(0001)-oriented hexagonal trisodium bismuthide surface (space group P6₃/mmc), thickness t = 5.6 Å; GGA-PBEsol; surface energy σ 0.34 J/m^2
hexagonal Pd2Ge (space group P-62m), (10-10) surface, 5.8 Å film; LDA; surface energy σ 1.74 J/m^2
(001)-oriented rock-salt scandium monoselenide surface (space group Fm3̄m), thickness t = 13.5 Å; rSCAN (remark: doubtful: it includes the strain energy of another functional's geometry); surface energy σ 0.35 J/m^2
InAlN2 (space group Pna21), (010) surface, 13.3 Å film; PET-MAD-S 1.6 (machine-learned potential); surface energy σ 1.89 J/m^2
(010)-oriented GeSi₂N₄ surface (space group P2₁/m), thickness t = 7.4 Å; WC (remark: doubtful: it includes the strain energy of another functional's geometry); surface energy σ 2.59 J/m^2
(100)-oriented Ca₂MgPdZn surface (space group Imm2), thickness t = 4.4 Å; GGA-PBEsol; surface energy σ 0.79 J/m^2
(101̄0)-oriented Zr₂NbC₂N surface (space group P3̄m1), thickness t = 5.6 Å; AM05 (remark: doubtful: it includes the strain energy of another functional's geometry); surface energy σ 3.61 J/m^2
(100)-oriented Ge₂SiC surface (space group Pmn2₁), thickness t = 7.7 Å; r2SCAN+SOC (remark: doubtful: it includes the strain energy of another functional's geometry); surface energy σ 1.32 J/m^2
rock-salt ZnO (space group Fm-3m), (110) surface, 4.6 Å film; BLYP (remark: doubtful: it includes the strain energy of another functional's geometry); surface energy σ 1.26 J/m^2
molybdenum digermanide (MoGe₂) (space group Pnma), (001) surface plane, thickness t = 4.3 Å; PET-MAD-S 1.6 (machine-learned potential); surface energy σ 2.33 J/m^2
(010)-oriented W₂GeSi₃ surface (space group Amm2), thickness t = 4.6 Å; GGA-PBEsol (remark: doubtful: it includes the strain energy of another functional's geometry); surface energy σ 2.32 J/m^2
Sc2GaN3 (space group I4/mmm), (001) surface, 6.6 Å film; GGA-PBE (remark: doubtful: it includes the strain energy of another functional's geometry); surface energy σ 0.91 J/m^2
(001)-oriented Ga₂PAs surface (space group C2/m), thickness t = 13.4 Å; PET-OMat-S+D3(BJ) (machine-learned potential); surface energy σ 1.00 J/m^2
(001)-oriented WMo₂ surface (space group Cmcm), thickness t = 8.9 Å; r²SCAN (remark: doubtful: it includes the strain energy of another functional's geometry); surface energy σ 3.21 J/m^2
(112̄0)-oriented In₂GaAl₂P₅ surface (space group R3m), thickness t = 4.0 Å; r2SCAN+SOC (remark: doubtful: it includes the strain energy of another functional's geometry); surface energy σ 0.66 J/m^2
(101̄0)-oriented NiFe surface (space group R3̄m), thickness t = 4.4 Å; EAM (force field); surface energy σ 1.79 J/m^2
SrAuSi3 (space group I4mm), (100) surface, 6.6 Å film; GGA-PBEsol; surface energy σ 0.89 J/m^2
stishovite (silicon(IV) oxide) (space group P4₂/mnm), (110) surface plane, thickness t = 11.8 Å; non-SCC DFTB (tight binding); surface energy σ 0.66 J/m^2 [experiment: SiO2 (amorphous): mean surface energy = 0.27 J/m² (surface enthalpy)]
(001)-oriented rutile vanadium(IV) oxide surface, thickness t = 5.6 Å; PET-OMat-S (machine-learned potential); surface energy σ 1.23 J/m^2
yttrium oxytelluride (Y₂O₂Te) (space group I4/mmm), (100) surface plane, thickness t = 9.7 Å; r²SCAN (remark: doubtful: it includes the strain energy of another functional's geometry); surface energy σ 1.39 J/m^2
KNaTe (space group Pnma), (001) surface, 4.7 Å film; PET-OMat-S (machine-learned potential); surface energy σ 0.22 J/m^2
TiGeSi (space group C2/c), (100) surface, 4.2 Å film; GGA-PBE (remark: doubtful: it includes the strain energy of another functional's geometry); surface energy σ 1.39 J/m^2
cubic BaF2 (space group Fm-3m), (111) surface, 7.2 Å film; LDA (remark: doubtful: it includes the strain energy of another functional's geometry); surface energy σ 0.41 J/m^2 [experiment: surface energy = 0.28 J/m² (single crystal, (111) face, low temperature, cleavage)]
(112̄0)-oriented CdHgAsI surface (space group R3m), thickness t = 4.4 Å; vdW-DF-cx (remark: doubtful: it includes the strain energy of another functional's geometry); surface energy σ 0.27 J/m^2